First-principles data

- tetragonal Ag2 As2 Na1 [I4/mmm], element: Na: PET-MAD, harmonic, on a structure that the potential relaxed and DFT didn't 1D u<sub>rms</sub> (Na, 298 K, ML potential) 0.186 Å